Calculated properties

r2SCAN molecular dynamics predicts that the recoil ejection of MoS from the surface of pristine Mo(110) after an uptake of 4.8 S atoms nm⁻² (collective kick of the MoS unit (shared ligands in) along the surface normal, outward, 10 Mo–Mo, 1 Mo–S and 2 S–Mo bonds to the surface, Mo at −1.74 Å relative to the highest atom, 0.84 nm² cell, 0 K, one 11.47 eV trajectory) has a vertical displacement of MoS at 13.99 fs of 0.560 angstrom, a vertical displacement of MoS at 27.81 fs of 1.06 angstrom, a vertical displacement of MoS at 42.6 fs of 1.54 angstrom, a vertical displacement of MoS at 59.45 fs of 2.02 angstrom, a vertical displacement of MoS at 79.73 fs of 2.53 angstrom and a vertical displacement of MoS at 105.84 fs of 3.08 angstrom.